Calculated properties

short-circuited Pt(111)/wurtzite Al0.67Sc0.33N(0001)/Pt(111) capacitor, 8 cation planes thick, ordered alloy with zigzag chains of the rarer cation, fcc Pt strained to fit the film, abrupt single-domain model, polarized from bottom to top, with one added H atom in the bottom electrode, one per 55 Å², neutral cell, planes counted from the interface that the polarization points away from; r²SCAN+rVV10 (remark: not checked against measurements); layer-resolved density of states at EF for cation layer 7: 0.0095 per eV per cation; layer-resolved density of states at EF for cation layer 8: 0.017 per eV per cation
chlorine substituting for oxygen in amorphous indium gallium zinc oxide (In:Ga:Zn = 5:1:6), averaged over sites; DD-PBE0 (remark: a learned potential made the glass; not checked against measurements; some of the neutral vacancies are shallow in r2SCAN, and may ionise in a larger cell); Fermi level, counted upwards from the conduction band minimum, at which the ion takes two electrons and parts into a neutral O vacancy and a distant ion (charge +1): 0.30 eV
reaction Al(CH3CH(CH2)CH3)* → Al* + CH3CH(CH2)CH3* on Al-terminated D023-ZrAl3(110); r²SCAN+rVV10//rev-vdW-DF2 (remark: the same calculation in rev-vdW-DF2 missed its lab check); intrinsic activation energy of the surface step, from the adsorbed reactant: 0.84 eV
excess Ru atom in non-crystalline Ge2As3Se5, average of the lowest-energy sites of the cells; r²SCAN+rVV10 on r²SCAN geometries (remark: not checked against measurements; a learned potential made the glass; the guest binds to a flaw of the glass in some cells; inside a band); double donor level (2+/+) above Ev: -0.12 eV
β-Si3N4 (P63/m), Tc on Si's site, net spin 1 μB at charge -2 and 0 μB at charge -3, in a metastable form at charge -2; r²SCAN + one-dimensional multiphonon theory with HSE06 coupling (remark: one charge is never the lowest (negative U); from an extrapolated curve; other routes probably dominate; such values missed their lab check badly, and real capture can be far faster); direct multiphonon-emission cross section for valence-band hole capture at 300 K, q = -3: 1.3e-22 cm²
the reaction CH3OH* → CH2OH* + H* on Mo(110) precovered with 4.5 N(CH3)2 per nm², 1.12 nm² cell; RPBE//rev-vdW-DF2 (remark: the layer rearranges into a higher form than its reference, and a lower one may exist); reverse barrier height, Eb,rev, from products at infinite separation on the surface: 0.64 eV; saddle-point energy with respect to the gaseous reactant: 1.28 eV
vitreous As2Se3, one He atom, at the minimum-energy site of one simulation cell, centre 2.98 Å from the closest atom of the guest-free glass, closest contact He···Se = 3.08 Å; PBE0-D3(BJ) on r²SCAN+rVV10 geometries (remark: not checked against measurements; a learned potential made the glass); solution energy E_sol (gas-phase reference, negative = bound): 0.00 eV
the second transition state in the aqueous cleavage of the Sc-O bond of ScF2(H2O)-OSc(OH)2(H2O) (a cluster model of Sc2O3) by HF2⁻, 3 further explicit waters, etchant at 1 mol/L, a path on which the metal first binds the new group; at this point: Sc-F forms; B3LYP-D4/C-PCM; interatomic distance r(Sc-O) for the bond to the departing group: 2.107 angstrom; magnitude of the imaginary frequency ν‡: 68 1/cm; Sc-F distance (forming bond): 3.400 angstrom; angle between the forming bond and the leaving-group bond: 80 deg
an N vacancy with added 2 H near the interface of Si3N4 on the polar faces of GaN, 1.5 Å into the amorphous Si3N4 from interface 1, the Ga face, (0001), of GaN against Si3N4; r²SCAN (remark: one site in one model; the defect moves or rebonds away from this site; not checked against measurements); binding energy of 2 H relative to free atoms (positive = bound), in charge state +1 before and after: 5.86 eV; binding energy of 2 H relative to free atoms (positive = bound), in charge state -1 before and after: 4.86 eV; energy to remove 2 H atoms to the free-atom limit, Fermi level at the GaN midgap: 5.86 eV; binding energy vs. 2 free H atoms (bound if > 0), Fermi energy at the conduction-band minimum of GaN: 4.86 eV
InN, Ar in an interstitial position; DD-RSH-CAM (remark: a lower state may be missing; this method missed its lab check); only stable charge state: 0.00 e
(Gd, F)-codoped HfO2 in the antipolar Pbca structure (6.25% cation and 3.12% anion substitution, respectively), zero stress, one Hf30Gd2O62F2 special quasirandom structure (SQS); HSE06 on r²SCAN+rVV10 geometries (remark: not checked against measurements); relative energy with respect to the ferroelectric Pca2_1 phase: -9.0 meV per formula unit
otherwise H-covered 3C-SiC(001)-2×1, reaction Br* + H* → HBr(g) (recombinative desorption) at the two atoms of one dimer (Si-Br and Si-H), surface supercell of 1.52 nm²; rev-vdW-DF2//r²SCAN+rVV10 (remark: not checked against measurements); reaction energy to the separated products: 3.62 eV
an O vacancy with added 2 F near the interface of amorphous SiO2 on amorphous InGaZnO4, 6.3 Å into the amorphous InGaZnO4 from interface 2; HSE06 (remark: one site in one model; its depth differs with its charge); integrated spin density in charge state 0: 0.00 μ_B
HfO2 (Pca21), Al on Hf's site next to interstitial H, charge +1, spin 1/2, about C1 symmetry, nucleus: H with 1 O at 0.98 Å and 1 Hf at 2.45 Å, part of the defect, 3.33 Å from the atom with the most spin; r²SCAN on HSE06 geometries (remark: a lower, rearranged state exists; the electron may be partly the host's own); A_iso(¹H): 0.01 MHz; ¹H dipolar hyperfine coupling T (A∥ = a_iso + 2T): 1.95 MHz; net spin within the atom's Voronoi cell: 0.002 electrons
amorphous 3:2:1 indium-gallium-zinc oxide, O atom (bonded to 3 In and 1 Ga; 3.30 Å from the defect) at an O vacancy (charge 0; the missing O was bonded to 1 Ga and 3 Zn; nearest metals Zn at 1.6 Å, Ga at 1.7 Å, Zn at 2.3 Å, Zn at 2.5 Å and In at 3.2 Å); LAK on r²SCAN geometries (remark: such values missed their lab check; a learned potential made the glass); electric quadrupole coupling constant C_Q of the O-17 nucleus: 2.37 MHz
wurtzite GaN co-doped with Ca (16.7% of cation sites) and Zr (16.7% of cation sites), (0001) layer under equibiaxial strain of 0%, one Ga32Ca8Zr8N48 special quasi-random cell, domain-wall-free polarity inversion through the h-BN-like layered structure; r²SCAN+rVV10 (remark: this method missed its lab check; real films switch at far lower fields); intrinsic coercive field for forward switching, from the steepest slope of the energy path: 27.0 MV/cm; Ec,int from the path's maximum slope, backward direction: 27.6 MV/cm
GaN, complex of Cd substituting for Ga and Zn substituting for Ga, total spin moment of 2 μB in the 0 charge state and 1 μB in the -1 charge state; HISS (remark: such barriers missed their lab check, and real ones can be far lower); Marcus hole-capture barrier, q = -1: 0.00 eV
InP (P63mc, No. 186), wurtzite phase, under uniaxial tensile stress in the [0001] direction; r²SCAN; volume strain εV in tension at ε = 15%: 10.8 %; volume strain εV in tension at ε = 16%: 11.8 %; volume strain εV in tension at ε = 17.5%: 13.3 %; volume strain εV in tension at ε = 20%: 16.3 %
CH3CH2I(a) → C2H5(a) + I(a) on Ru(0001) precovered with 1.3 2,3-dimethylbutadiene/nm², 1.59 nm² cell, dmbd: 2,3-dimethylbutadiene; harmonic transition-state theory on rev-vdW-DF2 (remark: this method missed its lab check on clean surfaces' barriers; any barrier to entering the layer is left out; further bonds break past the saddle); base-10 logarithm of the reaction probability per incident gas molecule at 300 °C, if not blocked by the layer: 0.0
corundum (Al2O3), complex of Cl substituting for O and Y substituting for Al, charge 0, spin 1/2, about C1 symmetry, nucleus: Y with 8 O at 2.09 to 3.07 Å and 1 Cl at 2.44 Å, part of the defect and with the most spin; PBEsol on HSE06 geometries (remark: hardly checked against measurements for such a metal; this charge is never the stable one; the orbital term is left out, and may be large; the isotropic part lacks core polarization); isotropic part of the ⁸⁹Y hyperfine tensor: -32.4 MHz; ⁸⁹Y uniaxial hyperfine constant (A∥ − a_iso)/2: 3.32 MHz
hydroxylated β-Ga2O3(010), with 5.8 terminal OH and 5.8 bridging OH per nm², reaction OH* + tBuOH → OtBu* + H2O (surface group's replacement), 1.37 nm² cell; ωB97M-V//r²SCAN+rVV10 (remark: not checked against measurements); adsorption energy of the reactant before it reacts (negative values mean binding): -1.07 eV; ΔE_rxn from the separated reactants to the separated products: -0.15 eV; reaction energy for the lowest-energy site found, between separated reactants and separated products: -0.21 eV; ΔE_rxn from the separated reactants to the adsorbed products, prior to desorption: -1.00 eV; desorption energy of the gaseous product: 0.85 eV
m-ZrO2 (P21/c), epitaxial constraint: polar phase (101), biaxial strain +1%, orientation chosen by lowest energy for this phase; r²SCAN+rVV10; average in-plane stress (positive = tensile, negative = compressive): 1.0 GPa
a-SiBCN (8 at.% H, Si28B24N54C8H10 supercell), reaction B-C + CH3OH → B-OCH3 + H-C of one molecule with one B-C bond, B–C 1.6 Å, one bond taken as typical, target B linked to 2 N and 1 C, outgoing C linked to 4 B at 108°/118°/119° to the bond; r²SCAN+rVV10 (remark: this method missed its lab check on reaction energies; the glass is a bond-switching model; this glass's gap and easiest reactions may be those of defects); ΔG_rxn (25 °C, each gas at 1 bar): 1.37 eV; ΔG_rxn (400 °C, each gas at 1 bar): 2.15 eV; ΔG_rxn (900 °C, each gas at 1 bar): 3.15 eV
splitting of surface-bound SiCl2 into adsorbed SiCl and one chlorine adatom on the silicon-terminated (110) face of Mo3Si precovered with 8.9 carbon atoms per square nanometer, A = 1.35 nm²; RPBE//rev-vdW-DF2 (remark: not checked against measurements; the surface itself rearranges; an adsorbed state may be short-lived; the layer rearranges into a higher form than its reference, and a lower one may exist; may include a further rebuilding of the surface); ΔE of reaction with adsorbates at infinite separation: -0.43 eV